Computed values

We ran r2SCAN on EuGd4N5 in I4/mmm and found that its saturation magnetization is 2.56 T and its spin polarization at the Fermi level is 100 %.
We ran r2SCAN+rVV10 on SeS (selenium monosulfide) in C2, #5 and found that its elastic stiffness constant C$_{46}$ is 0.0 GPa.
We ran r2SCAN on IrRuLaP$_2$ in P4/nmm, #129 and found that its ε″ (interband, 0.5 eV) is 32, its ε″ (interband, 0.75 eV) is 22, its ε″ (interband, 1 eV) is 24, its ε″ (interband, 1.25 eV) is 20, its ε″ (interband, 1.5 eV) is 18 and its ε″ (interband, 2 eV) is 12.
We ran r2SCAN+U on Ni$_4$CuLa$_5$Sr$_5$O$_{20}$ in P1, #1 and found that its magnetization M is 0.06 μ_B/atom.
When SnIn$_3$I$_5$ in C2/c, #15 is calculated with r2SCAN+rVV10, the cell volume per atom is 37.4 Å3/atom.
When TlAu$_2$Fr$_2$ in C2/c, #15 is calculated with r2SCAN, the heat of formation is -0.23 eV/atom.
We ran HSE06 on CoCs$_3$Br$_5$ in I4/mcm, #140 and found that its maximum absolute site-projected moment within Co spheres is 2.60 μB.
We ran r2SCAN on YPdGa6 in P4/mmm and found that its yttrium 4d occupation number per atom is 2.0, its yttrium 4d band centre (filled states only, Fermi level at zero) is -2.73 eV, its palladium 4d occupation number per atom is 9.2, its palladium 4d band centre (filled states only, Fermi level at zero) is -4.20 eV, its gallium 4s occupation number per atom is 1.0 and its gallium 4s band centre (filled states only, Fermi level at zero) is -7.13 eV.